DFT results

1. AgBC₄P₃N [R3m, no. 160]: HSE06 (remark: doubtful: the cell and its end members may not have kept one structure) ΔH_mix relative to AgBC₄N₄ (P4̄3m) and AgBC₄P₄ (P4̄3m) -22.79 meV atom⁻¹